Relaxed structures from a DFT study of Hf on Rh's site at the 1/2⟨110⟩ edge dislocation in Rh (Fm-3m)

They can include metastable forms and reference structures, such as a clean host or a free molecule. Learned potentials proposed many of the starting structures, and made any amorphous part.

The defect in the perfect supercell (HfRh287), relaxed in PBEsol with the first 48 atoms held:
288
Lattice="21.3903 0 0 10.6951 19.6482 0 0 0 9.2623" pbc="T T T"
Rh 5.348 6.549 0
Rh 8.021 6.549 0
Rh 10.695 6.549 0
Rh 13.369 6.549 0
Rh 9.358 2.183 0.772
Rh 17.38 8.733 0.772
Rh 20.053 8.733 0.772
Rh 22.727 8.733 0.772
Rh 20.053 15.282 0.772
Rh 8.021 4.366 1.544
Rh 10.695 4.366 1.544
Rh 18.717 10.916 1.544
Rh 21.39 10.916 1.544
Rh 9.358 0 2.316
Rh 6.685 6.549 2.316
Rh 9.358 6.549 2.316
Rh 12.032 6.549 2.316
Rh 20.053 13.099 2.316
Rh 16.043 8.733 3.087
Rh 18.717 8.733 3.087
Rh 21.39 8.733 3.087
Rh 24.064 8.733 3.087
Rh 9.358 4.366 3.859
Rh 20.053 10.916 3.859
Rh 5.348 6.549 4.631
Rh 8.021 6.549 4.631
Rh 10.695 6.549 4.631
Rh 13.369 6.549 4.631
Rh 9.358 2.183 5.403
Rh 17.38 8.733 5.403
Rh 20.053 8.733 5.403
Rh 22.727 8.733 5.403
Rh 20.053 15.282 5.403
Rh 8.021 4.366 6.175
Rh 10.695 4.366 6.175
Rh 18.717 10.916 6.175
Rh 21.39 10.916 6.175
Rh 9.358 0 6.947
Rh 6.685 6.549 6.947
Rh 9.358 6.549 6.947
Rh 12.032 6.549 6.947
Rh 20.053 13.099 6.947
Rh 16.043 8.733 7.719
Rh 18.717 8.733 7.719
Rh 21.39 8.733 7.719
Rh 24.064 8.733 7.719
Rh 9.358 4.366 8.49
Rh 20.053 10.916 8.49
Rh 0.015 0.028 0.007
Rh 2.68 0.004 0.001
Rh 5.352 0.003 0.002
Rh 8.024 0 0
Rh 10.693 0 0
Rh 13.363 0.004 0.002
Rh 16.035 0.004 0.001
Rh 18.7 0.027 0.007
Rh 16.042 6.552 0
Rh 18.717 6.552 -0.001
Rh 21.39 6.553 0
Rh 24.065 6.552 0
Rh 8.02 13.091 0.002
Rh 10.695 13.091 0.003
Rh 13.369 13.098 0
Rh 16.044 13.098 0
Rh 18.718 13.098 0
Rh 21.389 13.098 -0.001
Rh 24.062 13.098 0
Rh 26.737 13.098 0
Rh 1.354 2.212 0.779
Rh 4.017 2.186 0.773
Rh 6.686 2.184 0.773
Rh 12.029 2.184 0.773
Rh 14.699 2.186 0.773
Rh 17.361 2.213 0.779
Rh 20.053 2.192 0.77
Rh 6.684 8.73 0.773
Rh 9.358 8.73 0.772
Rh 12.033 8.73 0.773
Rh 14.706 8.731 0.773
Rh 25.401 8.732 0.773
Rh 9.357 15.256 0.791
Rh 12.027 15.285 0.769
Rh 14.708 15.282 0.77
Rh 17.382 15.281 0.771
Rh 22.724 15.28 0.771
Rh 25.398 15.282 0.769
Rh 28.079 15.284 0.769
Rh 2.676 4.369 1.544
Rh 5.35 4.368 1.544
Rh 13.366 4.368 1.544
Rh 16.04 4.369 1.544
Rh 18.717 4.374 1.542
Rh 21.39 4.374 1.542
Rh 8.02 10.909 1.546
Rh 10.697 10.909 1.546
Rh 13.37 10.914 1.544
Rh 16.044 10.915 1.543
Rh 24.063 10.914 1.543
Rh 26.737 10.915 1.544
Rh 13.376 17.466 1.545
Rh 16.05 17.465 1.547
Rh 18.719 17.465 1.544
Rh 21.387 17.465 1.544
Rh 24.055 17.465 1.547
Rh 26.73 17.467 1.545
Rh 10.71 17.466 1.566
Rh 29.395 17.465 1.566
Rh 1.343 0.006 2.314
Rh 4.013 0.001 2.315
Rh 6.687 0.001 2.316
Rh 12.028 0.001 2.317
Rh 14.702 0.001 2.315
Rh 17.373 0.007 2.314
Rh 4.01 6.549 2.316
Rh 14.706 6.548 2.316
Rh 17.379 6.553 2.315
Rh 20.054 6.551 2.317
Rh 22.728 6.552 2.316
Rh 9.358 13.071 2.336
Rh 12.031 13.098 2.316
Rh 14.708 13.097 2.314
Rh 17.38 13.098 2.315
Rh 22.726 13.098 2.315
Rh 25.399 13.097 2.315
Rh 28.075 13.098 2.316
Rh 30.748 19.645 2.309
Rh 2.679 2.186 3.091
Rh 5.35 2.184 3.089
Rh 8.022 2.183 3.088
Rh 10.694 2.183 3.088
Rh 13.366 2.184 3.089
Rh 16.037 2.186 3.091
Rh 18.714 2.186 3.08
Rh 21.393 2.186 3.08
Rh 5.348 8.733 3.088
Rh 8.021 8.729 3.088
Rh 10.695 8.729 3.089
Rh 13.368 8.733 3.088
Rh 10.697 15.28 3.095
Rh 13.373 15.279 3.084
Rh 16.046 15.281 3.087
Rh 18.717 15.281 3.087
Rh 21.389 15.281 3.087
Rh 24.06 15.28 3.086
Rh 26.734 15.28 3.085
Rh 29.41 15.28 3.095
Rh 4.013 4.368 3.86
Rh 6.685 4.366 3.86
Rh 12.031 4.366 3.86
Rh 14.703 4.368 3.861
Rh 17.378 4.369 3.859
Rh 20.054 4.369 3.857
Rh 22.729 4.369 3.859
Rh 6.683 10.914 3.86
Rh 9.358 10.913 3.862
Rh 12.033 10.913 3.86
Rh 14.708 10.914 3.858
Rh 17.381 10.915 3.859
Rh 22.726 10.915 3.859
Rh 25.399 10.914 3.859
Rh 12.068 17.464 3.86
Rh 14.719 17.465 3.86
Rh 17.384 17.465 3.859
Rh 20.053 17.465 3.86
Rh 22.722 17.465 3.86
Rh 25.388 17.465 3.859
Rh 28.039 17.466 3.859
Rh 30.748 17.465 3.859
Rh 0.001 0.002 4.623
Rh 2.677 0.002 4.634
Rh 5.351 0.002 4.633
Rh 8.022 0.001 4.632
Rh 10.694 0.001 4.632
Rh 13.366 0.001 4.632
Rh 16.038 0.003 4.634
Rh 18.715 0.002 4.623
Rh 16.043 6.549 4.63
Rh 24.064 6.549 4.631
Rh 18.716 6.553 4.63
Rh 21.391 6.553 4.63
Rh 8.019 13.096 4.639
Rh 10.698 13.096 4.639
Rh 13.374 13.096 4.628
Rh 16.045 13.098 4.63
Rh 18.717 13.099 4.631
Rh 21.389 13.098 4.631
Rh 24.061 13.098 4.63
Rh 26.733 13.096 4.628
Rh 1.336 2.184 5.402
Rh 4.012 2.185 5.404
Rh 6.685 2.184 5.404
Rh 12.031 2.184 5.404
Rh 14.703 2.185 5.405
Rh 17.38 2.184 5.402
Rh 20.053 2.211 5.383
Rh 6.683 8.729 5.403
Rh 9.358 8.731 5.402
Rh 12.033 8.729 5.404
Rh 14.705 8.734 5.403
Rh 25.401 8.733 5.403
Rh 9.358 15.285 5.41
Rh 12.039 15.275 5.405
Rh 14.709 15.281 5.404
Rh 17.383 15.281 5.402
Rh 22.724 15.281 5.402
Rh 25.398 15.281 5.404
Rh 28.068 15.276 5.405
Rh 2.675 4.367 6.175
Rh 5.348 4.368 6.175
Rh 13.368 4.367 6.176
Rh 16.042 4.367 6.175
Rh 18.715 4.373 6.173
Rh 21.392 4.373 6.173
Rh 8.021 10.908 6.177
Rh 10.695 10.908 6.177
Rh 13.371 10.912 6.175
Rh 16.045 10.914 6.174
Rh 24.062 10.914 6.174
Rh 26.735 10.913 6.175
Rh 10.712 17.465 6.153
Rh 13.377 17.463 6.173
Rh 16.051 17.465 6.171
Rh 18.72 17.465 6.175
Rh 21.387 17.465 6.175
Rh 24.056 17.465 6.171
Rh 26.73 17.464 6.173
Rh 29.397 17.465 6.153
Rh 4.013 0 6.95
Rh 6.687 0.002 6.947
Rh 12.029 0.001 6.947
Rh 14.703 0 6.949
Rh 20.054 0.026 6.928
Rh 4.011 6.55 6.946
Rh 14.706 6.551 6.946
Rh 17.379 6.552 6.945
Rh 20.053 6.552 6.947
Rh 22.728 6.552 6.946
Rh 9.358 13.09 6.949
Rh 12.05 13.069 6.94
Rh 14.712 13.096 6.946
Rh 17.382 13.098 6.946
Rh 22.725 13.098 6.946
Rh 25.395 13.096 6.946
Rh 28.057 13.069 6.94
Rh 12.028 19.646 6.95
Rh 28.079 19.646 6.95
Rh 2.674 2.184 7.719
Rh 5.349 2.184 7.719
Rh 8.022 2.184 7.719
Rh 10.694 2.183 7.719
Rh 13.367 2.184 7.719
Rh 16.042 2.184 7.719
Rh 18.716 2.191 7.716
Rh 21.392 2.191 7.716
Rh 5.346 8.73 7.719
Rh 8.021 8.729 7.719
Rh 10.695 8.729 7.719
Rh 13.37 8.73 7.719
Rh 10.712 15.254 7.711
Rh 13.376 15.278 7.718
Rh 16.048 15.278 7.717
Rh 18.718 15.282 7.719
Rh 21.388 15.282 7.719
Rh 24.059 15.279 7.717
Rh 26.731 15.278 7.718
Rh 29.396 15.254 7.712
Rh 4.013 4.368 8.49
Rh 6.685 4.366 8.491
Rh 12.031 4.366 8.491
Rh 14.704 4.368 8.49
Rh 17.378 4.374 8.487
Rh 20.054 4.368 8.488
Rh 22.729 4.374 8.488
Rh 6.683 10.909 8.493
Rh 9.358 10.914 8.493
Rh 12.033 10.908 8.494
Rh 14.707 10.914 8.491
Rh 17.38 10.916 8.49
Rh 22.726 10.916 8.491
Rh 25.399 10.914 8.491
Rh 12.065 17.464 8.49
Rh 14.738 17.465 8.489
Rh 17.38 17.465 8.491
Rh 20.053 17.465 8.491
Rh 22.726 17.465 8.49
Rh 25.368 17.465 8.492
Rh 28.042 17.466 8.492
Hf 30.748 17.465 8.49
